* amorphous In-Zn oxide (In:Zn = 1:5), O atom (of a hydroxyl; neighbours Zn at 1.99 Å (which has 5 O), Zn at 2.03 Å (4 O), Zn at 2.15 Å (5 O); H at 0.967 Å; 0.97 Å from the defect) at interstitial H (charge +1; as a hydroxyl; nearest metals Zn at 2.2 Å, Zn at 2.3 Å, Zn at 2.5 Å, Zn at 2.8 Å and Zn at 2.9 Å), 1 eV broadening, energy scale calibrated to ZnO's measured peak: r2SCAN with a full core hole (remark: not checked against measurements; a learned potential made the glass) peak cross-section of the O K-edge absorption (1st of 5 peaks) 0.56 Mb, peak cross-section of the O K-edge absorption (2nd of 5 peaks) 0.84 Mb, peak cross-section of the O K-edge absorption (3rd of 5 peaks) 1.16 Mb, peak cross-section of the O K-edge absorption (4th of 5 peaks) 0.63 Mb, peak cross-section of the O K-edge absorption (5th of 5 peaks) 0.48 Mb
* a-InGaO (In:Ga = 2:1), O atom (neighbours Ga at 1.81 Å (which has 4 O), Ga at 1.96 Å (5 O), In at 2.08 Å (6 O)), defect-free, quenched sample 1, 1 eV broadening, energy scale calibrated to ZnO's measured peak: LAK with a full core hole on r2SCAN geometries (remark: not checked against measurements; a learned potential made the glass) peak cross-section of the O K-edge absorption (1st of 2 peaks) 1.01 Mb, peak cross-section of the O K-edge absorption (2nd of 2 peaks) 0.86 Mb
* a-In–Ga–Zn–O with cation ratio In:Ga:Zn = 2:3:1, O atom (neighbours Ga at 1.84 Å (which has 5 O), Ga at 1.85 Å (4 O), In at 2.07 Å (6 O)), defect-free, quenched sample 6, 1 eV broadening, energy scale calibrated to ZnO's measured peak: r2SCAN with a full core hole (remark: not checked against measurements; a learned potential made the glass) peak cross-section of the O K-edge absorption (1st of 4 peaks) 0.86 Mb, peak cross-section of the O K-edge absorption (2nd of 4 peaks) 0.84 Mb, peak cross-section of the O K-edge absorption (3rd of 4 peaks) 0.99 Mb, peak cross-section of the O K-edge absorption (4th of 4 peaks) 0.65 Mb
* amorphous In-Ga-Zn oxide (In:Ga:Zn = 2:1:2), O atom (neighbours Ga at 1.91 Å (which has 5 O), Zn at 1.97 Å (4 O), Zn at 2.01 Å (5 O), Zn at 2.06 Å (4 O)), defect-free, quenched sample 5, 1 eV broadening, energy scale calibrated to ZnO's measured peak: LAK with a full core hole on r2SCAN geometries (remark: not checked against measurements; a learned potential made the glass) peak cross-section of the O K-edge absorption (1st of 3 peaks) 1.07 Mb, peak cross-section of the O K-edge absorption (2nd of 3 peaks) 0.67 Mb, peak cross-section of the O K-edge absorption (3rd of 3 peaks) 0.52 Mb
* amorphous In-Zn oxide (In:Zn = 1:2), O atom (neighbours Zn at 1.92 Å (which has 4 O), Zn at 1.92 Å (4 O), Zn at 2.01 Å (4 O), Zn at 2.20 Å (4 O)), defect-free, quenched sample 3, 1 eV broadening, energy scale calibrated to ZnO's measured peak: r2SCAN with half a core hole (remark: not checked against measurements; a learned potential made the glass) peak cross-section of the O K-edge absorption (1st of 3 peaks) 1.51 Mb, peak cross-section of the O K-edge absorption (2nd of 3 peaks) 0.86 Mb, peak cross-section of the O K-edge absorption (3rd of 3 peaks) 0.57 Mb
* amorphous In-Ga-Zn oxide (In:Ga:Zn = 4:1:1), O atom (neighbours Zn at 1.97 Å (which has 4 O), In at 2.10 Å (6 O), In at 2.11 Å (6 O), In at 2.39 Å (6 O)), defect-free, quenched sample 7, rearranged to a lower form, 1 eV broadening, energy scale calibrated to ZnO's measured peak: r2SCAN with a full core hole (remark: not checked against measurements; a learned potential made the glass) peak cross-section of the O K-edge absorption (1st of 2 peaks) 1.04 Mb, peak cross-section of the O K-edge absorption (2nd of 2 peaks) 0.69 Mb
* amorphous In-Ga-Zn oxide (In:Ga:Zn = 3:2:1), O atom (of a hydroxyl; neighbours In at 2.26 Å (which has 6 O), In at 2.28 Å (7 O), In at 2.39 Å (6 O), In at 2.54 Å (6 O); H at 0.981 Å; 0.98 Å from the defect) at interstitial H (charge +1; as a hydroxyl; nearest metals In at 2.6 Å, In at 2.7 Å, In at 2.7 Å, Ga at 2.8 Å and In at 3.0 Å), 1 eV broadening, energy scale calibrated to ZnO's measured peak: r2SCAN with a full core hole (remark: not checked against measurements; a learned potential made the glass) peak cross-section of the O K-edge absorption (1st of 3 peaks) 1.19 Mb, peak cross-section of the O K-edge absorption (2nd of 3 peaks) 0.97 Mb, peak cross-section of the O K-edge absorption (3rd of 3 peaks) 0.32 Mb
* amorphous In-Ga-Zn oxide (In:Ga:Zn = 1:1:2), O atom (neighbours Ga at 1.86 Å (which has 4 O), Zn at 2.06 Å (4 O), In at 2.12 Å (6 O), In at 2.23 Å (6 O)), defect-free, quenched sample 5, 1 eV broadening, energy scale calibrated to ZnO's measured peak: LAK with a full core hole on r2SCAN geometries (remark: not checked against measurements; a learned potential made the glass) peak cross-section of the O K-edge absorption (1st of 2 peaks) 1.19 Mb, peak cross-section of the O K-edge absorption (2nd of 2 peaks) 0.85 Mb
* a-In–Ga–Zn–O with cation ratio In:Ga:Zn = 1:3:6, O atom (neighbours Ga at 1.87 Å (which has 4 O), Zn at 1.99 Å (4 O), Zn at 2.02 Å (4 O), Zn at 2.26 Å (3 O); 3.45 Å from the defect) at an O vacancy (charge 0; the missing O was bonded to 4 Zn; nearest metals Zn at 1.6 Å, Zn at 1.8 Å, Zn at 1.8 Å, Zn at 2.9 Å and Zn at 3.1 Å), 1 eV broadening, energy scale calibrated to ZnO's measured peak: r2SCAN with half a core hole (remark: not checked against measurements; a learned potential made the glass) peak cross-section of the O K-edge absorption (the only peak) 1.50 Mb
* amorphous In-Ga-Zn oxide (In:Ga:Zn = 5:1:3), O atom (of a hydroxyl; neighbours Ga at 1.87 Å (which has 4 O), In at 2.18 Å (5 O); H at 0.990 Å; 0.99 Å from the defect) at interstitial H (charge +1; as a hydroxyl; nearest metals In at 2.5 Å, Ga at 2.5 Å, Zn at 2.9 Å, In at 2.9 Å and In at 3.1 Å), 1 eV broadening, energy scale calibrated to ZnO's measured peak: r2SCAN with a full core hole (remark: not checked against measurements; a learned potential made the glass; includes a lasting rearrangement of the glass) peak cross-section of the O K-edge absorption (1st of 3 peaks) 1.20 Mb, peak cross-section of the O K-edge absorption (2nd of 3 peaks) 0.99 Mb, peak cross-section of the O K-edge absorption (3rd of 3 peaks) 0.56 Mb
* a-GaZnO (Ga:Zn = 2:1), O atom (neighbours Ga at 1.79 Å (which has 4 O), Ga at 1.88 Å (4 O), Zn at 1.94 Å (4 O)), defect-free, quenched sample 8, 1 eV broadening, energy scale calibrated to ZnO's measured peak: r2SCAN with half a core hole (remark: not checked against measurements; a learned potential made the glass) peak cross-section of the O K-edge absorption (1st of 2 peaks) 1.47 Mb, peak cross-section of the O K-edge absorption (2nd of 2 peaks) 0.99 Mb
* a-GaZnO (Ga:Zn = 1:2), O atom (neighbours Ga at 1.83 Å (which has 4 O), Zn at 1.84 Å (4 O), Zn at 1.94 Å (5 O)), defect-free, quenched sample 3, 1 eV broadening, energy scale calibrated to ZnO's measured peak: r2SCAN with a full core hole (remark: not checked against measurements; a learned potential made the glass) peak cross-section of the O K-edge absorption (1st of 2 peaks) 1.04 Mb, peak cross-section of the O K-edge absorption (2nd of 2 peaks) 0.58 Mb
* a-In–Ga–Zn–O with cation ratio In:Ga:Zn = 2:1:3, O atom (neighbours Zn at 1.81 Å (which has 3 O), Zn at 1.85 Å (4 O), Zn at 1.94 Å (4 O)), defect-free, quenched sample 5, 1 eV broadening, energy scale calibrated to ZnO's measured peak: LAK with a full core hole on r2SCAN geometries (remark: not checked against measurements; a learned potential made the glass) peak cross-section of the O K-edge absorption (1st of 3 peaks) 0.86 Mb, peak cross-section of the O K-edge absorption (2nd of 3 peaks) 0.88 Mb, peak cross-section of the O K-edge absorption (3rd of 3 peaks) 0.61 Mb
* a-In–Ga–Zn–O with cation ratio In:Ga:Zn = 4:2:3, O atom (of a hydroxyl; neighbours Ga at 1.89 Å (which has 5 O), Zn at 1.93 Å (4 O); H at 0.995 Å; 0.99 Å from the defect) at interstitial H (charge +1; as a hydroxyl; nearest metals Ga at 2.3 Å, Zn at 2.4 Å, Ga at 2.8 Å, In at 3.1 Å and Zn at 3.2 Å), 1 eV broadening, energy scale calibrated to ZnO's measured peak: r2SCAN with half a core hole (remark: not checked against measurements; a learned potential made the glass) peak cross-section of the O K-edge absorption (the only peak) 1.59 Mb
* a-InZnO (In:Zn = 2:1), O atom (neighbours Zn at 1.92 Å (which has 4 O), In at 2.05 Å (5 O), In at 2.12 Å (5 O); 2.5 Å from the defect) at an O vacancy (charge +2; the missing O was bonded to 3 In and 1 Zn; nearest metals In at 2.3 Å, In at 2.5 Å, In at 2.6 Å, In at 2.8 Å and Zn at 2.9 Å), 1 eV broadening, energy scale calibrated to ZnO's measured peak: LAK with a full core hole on r2SCAN geometries (remark: not checked against measurements; a learned potential made the glass; includes a lasting rearrangement of the glass) peak cross-section of the O K-edge absorption (1st of 5 peaks) 0.81 Mb, peak cross-section of the O K-edge absorption (2nd of 5 peaks) 0.77 Mb, peak cross-section of the O K-edge absorption (3rd of 5 peaks) 0.64 Mb, peak cross-section of the O K-edge absorption (4th of 5 peaks) 0.51 Mb, peak cross-section of the O K-edge absorption (5th of 5 peaks) 0.39 Mb
* amorphous In-Ga oxide (In:Ga = 1:2), O atom (neighbours Ga at 1.80 Å (which has 4 O), Ga at 1.88 Å (4 O), In at 2.13 Å (5 O); 1.42 Å from the defect) at an O vacancy (charge +2; the missing O was bonded to 1 In and 2 Ga; nearest metals Ga at 1.7 Å, Ga at 1.9 Å, In at 2.2 Å, In at 3.2 Å and Ga at 3.5 Å), 1 eV broadening, energy scale calibrated to ZnO's measured peak: LAK with a full core hole on r2SCAN geometries (remark: not checked against measurements; a learned potential made the glass) peak cross-section of the O K-edge absorption (1st of 3 peaks) 1.25 Mb, peak cross-section of the O K-edge absorption (2nd of 3 peaks) 0.64 Mb, peak cross-section of the O K-edge absorption (3rd of 3 peaks) 0.69 Mb
* amorphous In-Zn oxide (In:Zn = 5:1), O atom (neighbours Zn at 1.97 Å (which has 4 O), In at 2.10 Å (5 O), Zn at 2.10 Å (4 O), In at 2.33 Å (6 O); 1.61 Å from the defect) at an O vacancy (charge +2; the missing O was bonded to 1 In and 2 Zn; nearest metals Zn at 2.0 Å, Zn at 2.1 Å, In at 2.3 Å, Zn at 3.2 Å and In at 3.6 Å), 1 eV broadening, energy scale calibrated to ZnO's measured peak: r2SCAN with half a core hole (remark: not checked against measurements; a learned potential made the glass) peak cross-section of the O K-edge absorption (1st of 3 peaks) 1.08 Mb, peak cross-section of the O K-edge absorption (2nd of 3 peaks) 0.91 Mb, peak cross-section of the O K-edge absorption (3rd of 3 peaks) 0.76 Mb
* amorphous InGaZnO4 quenched at 3 K/ps, O atom (neighbours Ga at 1.81 Å (which has 4 O), In at 2.15 Å (5 O), In at 2.17 Å (7 O)), defect-free, quenched sample 6, 1 eV broadening, energy scale calibrated to ZnO's measured peak: r2SCAN with half a core hole (remark: not checked against measurements; a learned potential made the glass) peak cross-section of the O K-edge absorption (1st of 3 peaks) 1.02 Mb, peak cross-section of the O K-edge absorption (2nd of 3 peaks) 0.77 Mb, peak cross-section of the O K-edge absorption (3rd of 3 peaks) 0.44 Mb
* a-In–Ga–Zn–O with cation ratio In:Ga:Zn = 1:1:4, O atom (neighbours Zn at 1.94 Å (which has 4 O), Zn at 2.02 Å (4 O), Zn at 2.13 Å (3 O), In at 2.15 Å (5 O); 2.59 Å from the defect) at an O vacancy (charge 0; the missing O was bonded to 1 In and 3 Zn; nearest metals Zn at 1.5 Å, Zn at 1.6 Å, Zn at 1.6 Å, In at 2.4 Å and Zn at 3.6 Å), 1 eV broadening, energy scale calibrated to ZnO's measured peak: r2SCAN with a full core hole (remark: not checked against measurements; a learned potential made the glass) peak cross-section of the O K-edge absorption (1st of 2 peaks) 1.24 Mb, peak cross-section of the O K-edge absorption (2nd of 2 peaks) 0.48 Mb
* amorphous Ga2O3, O atom (neighbours Ga at 1.81 Å (which has 4 O), Ga at 1.89 Å (5 O), Ga at 1.94 Å (5 O)), defect-free, quenched sample 5, 1 eV broadening, energy scale calibrated to ZnO's measured peak: r2SCAN with half a core hole (remark: not checked against measurements; a learned potential made the glass) peak cross-section of the O K-edge absorption (1st of 4 peaks) 0.89 Mb, peak cross-section of the O K-edge absorption (2nd of 4 peaks) 0.91 Mb, peak cross-section of the O K-edge absorption (3rd of 4 peaks) 0.86 Mb, peak cross-section of the O K-edge absorption (4th of 4 peaks) 0.55 Mb
* a-In–Ga–Zn–O with cation ratio In:Ga:Zn = 2:1:1, O atom (of a hydroxyl; neighbours In at 2.13 Å (which has 4 O), In at 2.39 Å (6 O), In at 2.57 Å (6 O); H at 0.968 Å; 0.97 Å from the defect) at interstitial H (charge +1; as a hydroxyl; nearest metals In at 2.6 Å, In at 2.8 Å, In at 2.8 Å, In at 3.0 Å and Ga at 3.1 Å), 1 eV broadening, energy scale calibrated to ZnO's measured peak: LAK with a full core hole on r2SCAN geometries (remark: not checked against measurements; a learned potential made the glass) peak cross-section of the O K-edge absorption (1st of 2 peaks) 1.56 Mb, peak cross-section of the O K-edge absorption (2nd of 2 peaks) 0.47 Mb
* a-InGaO (In:Ga = 1:1), O atom (of a hydroxyl; neighbours Ga at 1.89 Å (which has 4 O), In at 2.16 Å (5 O), In at 2.61 Å (6 O); H at 1.040 Å; 1.04 Å from the defect) at interstitial H (charge +1; as a hydroxyl; nearest metals Ga at 2.4 Å, Ga at 2.7 Å, In at 2.8 Å, In at 2.8 Å and In at 2.8 Å), 1 eV broadening, energy scale calibrated to ZnO's measured peak: r2SCAN with half a core hole (remark: not checked against measurements; a learned potential made the glass) peak cross-section of the O K-edge absorption (1st of 2 peaks) 0.78 Mb, peak cross-section of the O K-edge absorption (2nd of 2 peaks) 1.32 Mb
* amorphous In-Ga-Zn oxide (In:Ga:Zn = 2:2:1), O atom (neighbours Ga at 1.97 Å (which has 5 O), In at 2.17 Å (5 O), In at 2.32 Å (5 O), In at 2.33 Å (5 O)), defect-free, quenched sample 6, 1 eV broadening, energy scale calibrated to ZnO's measured peak: r2SCAN with a full core hole (remark: not checked against measurements; a learned potential made the glass) peak cross-section of the O K-edge absorption (1st of 3 peaks) 1.12 Mb, peak cross-section of the O K-edge absorption (2nd of 3 peaks) 0.79 Mb, peak cross-section of the O K-edge absorption (3rd of 3 peaks) 0.81 Mb
* a-InGaO (In:Ga = 3:1), O atom (of a hydroxyl; neighbours Ga at 2.00 Å (which has 6 O), In at 2.14 Å (6 O); H at 0.979 Å; 0.98 Å from the defect) at interstitial H (charge +1; as a hydroxyl; nearest metals Ga at 2.5 Å, In at 2.5 Å, Ga at 2.7 Å, In at 2.7 Å and Ga at 3.0 Å), 1 eV broadening, energy scale calibrated to ZnO's measured peak: r2SCAN with half a core hole (remark: not checked against measurements; a learned potential made the glass; includes a lasting rearrangement of the glass) peak cross-section of the O K-edge absorption (the only peak) 1.94 Mb